Q: What does r2SCAN+rVV10 give for amorphous ZrTaLuOx (Zr:Ta:Lu = 72:21:7) (remark: a learned potential made the glass)?
A: The vibrational specific heat (harmonic, T = 500 K) is 0.459 J/g·K and the vibrational specific heat (harmonic, T = 600 K) is 0.475 J/g·K.

Task: estimate the r2SCAN+rVV10 result for amorphous Si0.64N0.36:H (50 at.% H, 1.859 g/cm3) (remark: a learned potential made the glass).
Answer: vibrational specific heat (harmonic, T = 100 K) 0.314 J/g·K, vibrational specific heat (harmonic, T = 150 K) 0.491 J/g·K, vibrational specific heat (harmonic, T = 200 K) 0.661 J/g·K, vibrational specific heat (harmonic, T = 250 K) 0.821 J/g·K, vibrational specific heat (harmonic, T = 300 K) 0.964 J/g·K and vibrational specific heat (harmonic, T = 400 K) 1.19 J/g·K

Q: What does r2SCAN+rVV10 give for amorphous SiBCaAlOx (Si:B:Ca:Al = 41:23:19:17) (remark: a learned potential made the glass)?
A: The vibrational specific heat (harmonic, T = 500 K) is 0.992 J/g·K and the vibrational specific heat (harmonic, T = 600 K) is 1.05 J/g·K.

Q: What does r2SCAN+rVV10 give for amorphous Si-Al-O-N (cation ratio Si:Al = 52:48, N/(N+O) = 0.2) (remark: a learned potential made the glass)?
A: The vibrational specific heat (harmonic, T = 500 K) is 0.987 J/g·K and the vibrational specific heat (harmonic, T = 600 K) is 1.05 J/g·K.

Q: What does r2SCAN+rVV10 give for amorphous Sn–Ge–Se (5 at.% Sn, 19 at.% Ge and 76 at.% Se) (remark: a learned potential made the glass)?
A: The vibrational specific heat (harmonic, T = 500 K) is 0.306 J/g·K and the vibrational specific heat (harmonic, T = 600 K) is 0.308 J/g·K.

Task: estimate the r2SCAN+rVV10 result for amorphous Si56Zr23Sr16Mg5 oxynitride with 54% N (remark: a learned potential made the glass).
Answer: vibrational specific heat (harmonic, T = 100 K) 0.197 J/g·K, vibrational specific heat (harmonic, T = 150 K) 0.307 J/g·K, vibrational specific heat (harmonic, T = 200 K) 0.400 J/g·K, vibrational specific heat (harmonic, T = 250 K) 0.476 J/g·K, vibrational specific heat (harmonic, T = 300 K) 0.537 J/g·K and vibrational specific heat (harmonic, T = 400 K) 0.626 J/g·K

Task: estimate the DFT (r2SCAN) result for amorphous Fe–Co–Si–B (56 at.% Fe, 20 at.% Co, 8 at.% Si and 16 at.% B) (remark: a learned potential made the glass).
Answer: vibrational specific heat (harmonic, T = 100 K) 0.231 J/g·K, vibrational specific heat (harmonic, T = 150 K) 0.332 J/g·K, vibrational specific heat (harmonic, T = 200 K) 0.393 J/g·K, vibrational specific heat (harmonic, T = 250 K) 0.431 J/g·K, vibrational specific heat (harmonic, T = 300 K) 0.456 J/g·K and vibrational specific heat (harmonic, T = 400 K) 0.485 J/g·K

Task: estimate the r2SCAN+rVV10 result for amorphous NbTiOx (Nb:Ti = 50:50) (remark: a learned potential made the glass).
Answer: vibrational specific heat (harmonic, T = 500 K) 0.669 J/g·K and vibrational specific heat (harmonic, T = 600 K) 0.695 J/g·K

Task: estimate the DFT (r2SCAN) result for amorphous Ni–Zr–P (82 at.% Ni, 7 at.% Zr and 11 at.% P) (remark: a learned potential made the glass).
Answer: vibrational specific heat (harmonic, T = 500 K) 0.418 J/g·K and vibrational specific heat (harmonic, T = 600 K) 0.422 J/g·K

Q: What does r2SCAN+rVV10 give for amorphous BGeSiOx (B:Ge:Si = 68:16:16) (remark: a learned potential made the glass)?
A: The vibrational specific heat (harmonic, T = 500 K) is 0.980 J/g·K and the vibrational specific heat (harmonic, T = 600 K) is 1.06 J/g·K.

Task: estimate the DFT (r2SCAN) result for amorphous Ni–Hf–Co–N (65 at.% Ni, 16 at.% Hf, 9 at.% Co and 10 at.% N) (remark: a learned potential made the glass).
Answer: vibrational specific heat (harmonic, T = 500 K) 0.324 J/g·K and vibrational specific heat (harmonic, T = 600 K) 0.328 J/g·K

Q: What does DFT (r2SCAN) give for amorphous Ti–Zr–W–B (32 at.% Ti, 26 at.% Zr, 24 at.% W and 18 at.% B) (remark: a learned potential made the glass)?
A: The vibrational specific heat (harmonic, T = 500 K) is 0.279 J/g·K and the vibrational specific heat (harmonic, T = 600 K) is 0.283 J/g·K.

Q: What does DFT (r2SCAN) give for amorphous Fe–Si–B (79 at.% Fe, 10 at.% Si and 11 at.% B) (remark: a learned potential made the glass)?
A: The vibrational specific heat (harmonic, T = 100 K) is 0.236 J/g·K, the vibrational specific heat (harmonic, T = 150 K) is 0.337 J/g·K, the vibrational specific heat (harmonic, T = 200 K) is 0.396 J/g·K, the vibrational specific heat (harmonic, T = 250 K) is 0.431 J/g·K, the vibrational specific heat (harmonic, T = 300 K) is 0.454 J/g·K and the vibrational specific heat (harmonic, T = 400 K) is 0.479 J/g·K.

Task: estimate the DFT (r2SCAN) result for amorphous Ni–Al–P (82 at.% Ni, 5 at.% Al and 13 at.% P) (remark: a learned potential made the glass).
Answer: vibrational specific heat (harmonic, T = 500 K) 0.449 J/g·K and vibrational specific heat (harmonic, T = 600 K) 0.454 J/g·K

Q: What does r2SCAN+rVV10 give for amorphous hafnium lutetium oxide (Lu/(Hf+Lu) = 0.17) (remark: a learned potential made the glass)?
A: The vibrational specific heat (harmonic, T = 500 K) is 0.313 J/g·K and the vibrational specific heat (harmonic, T = 600 K) is 0.323 J/g·K.

Q: What does r2SCAN+rVV10 give for amorphous Si-Zr-Al-O-N (cation ratio Si:Zr:Al = 56:24:20, N/(N+O) = 0.1) (remark: a learned potential made the glass)?
A: The vibrational specific heat (harmonic, T = 500 K) is 0.798 J/g·K and the vibrational specific heat (harmonic, T = 600 K) is 0.843 J/g·K.

Q: What does DFT (r2SCAN) give for amorphous Fe72B19Ta9 (remark: a learned potential made the glass)?
A: The vibrational specific heat (harmonic, T = 100 K) is 0.196 J/g·K, the vibrational specific heat (harmonic, T = 150 K) is 0.274 J/g·K, the vibrational specific heat (harmonic, T = 200 K) is 0.321 J/g·K, the vibrational specific heat (harmonic, T = 250 K) is 0.350 J/g·K, the vibrational specific heat (harmonic, T = 300 K) is 0.369 J/g·K and the vibrational specific heat (harmonic, T = 400 K) is 0.391 J/g·K.

Task: estimate the r2SCAN+rVV10 result for amorphous Zn63Sn22In15 oxide (remark: a learned potential made the glass).
Answer: vibrational specific heat (harmonic, T = 500 K) 0.496 J/g·K and vibrational specific heat (harmonic, T = 600 K) 0.510 J/g·K

Q: What does r2SCAN+rVV10 give for amorphous Ag25Te66Se9 (remark: a learned potential made the glass)?
A: The vibrational specific heat (harmonic, T = 100 K) is 0.180 J/g·K, the vibrational specific heat (harmonic, T = 150 K) is 0.196 J/g·K, the vibrational specific heat (harmonic, T = 200 K) is 0.202 J/g·K, the vibrational specific heat (harmonic, T = 250 K) is 0.205 J/g·K, the vibrational specific heat (harmonic, T = 300 K) is 0.207 J/g·K and the vibrational specific heat (harmonic, T = 400 K) is 0.209 J/g·K.

Q: What does r2SCAN+rVV10 give for amorphous La50Nb37Ba13 oxide (remark: a learned potential made the glass)?
A: The vibrational specific heat (harmonic, T = 500 K) is 0.424 J/g·K and the vibrational specific heat (harmonic, T = 600 K) is 0.435 J/g·K.

Task: estimate the r2SCAN+rVV10 result for an amorphous solid of 58.1% CaO, 27.1% Al2O3, 7.9% SiO2, 6.9% MgO by moles (remark: a learned potential made the glass).
Answer: vibrational specific heat (harmonic, T = 500 K) 0.922 J/g·K and vibrational specific heat (harmonic, T = 600 K) 0.960 J/g·K

Q: What does DFT (r2SCAN) give for amorphous Co–Hf–Si–B (60 at.% Co, 19 at.% Hf, 5 at.% Si and 16 at.% B) (remark: a learned potential made the glass)?
A: The vibrational specific heat (harmonic, T = 100 K) is 0.173 J/g·K, the vibrational specific heat (harmonic, T = 150 K) is 0.232 J/g·K, the vibrational specific heat (harmonic, T = 200 K) is 0.267 J/g·K, the vibrational specific heat (harmonic, T = 250 K) is 0.289 J/g·K, the vibrational specific heat (harmonic, T = 300 K) is 0.303 J/g·K and the vibrational specific heat (harmonic, T = 400 K) is 0.319 J/g·K.

Q: What does r2SCAN+rVV10 give for an amorphous solid of 25.0% Ge, 25.0% Sb, 50.0% Te by atoms (remark: a learned potential made the glass)?
A: The vibrational specific heat (harmonic, T = 100 K) is 0.181 J/g·K, the vibrational specific heat (harmonic, T = 150 K) is 0.201 J/g·K, the vibrational specific heat (harmonic, T = 200 K) is 0.210 J/g·K, the vibrational specific heat (harmonic, T = 250 K) is 0.214 J/g·K, the vibrational specific heat (harmonic, T = 300 K) is 0.216 J/g·K and the vibrational specific heat (harmonic, T = 400 K) is 0.219 J/g·K.

Q: What does r2SCAN+rVV10 give for amorphous Ga–Ge–Te (8 at.% Ga, 25 at.% Ge and 67 at.% Te) (remark: a learned potential made the glass)?
A: The vibrational specific heat (harmonic, T = 500 K) is 0.226 J/g·K and the vibrational specific heat (harmonic, T = 600 K) is 0.227 J/g·K.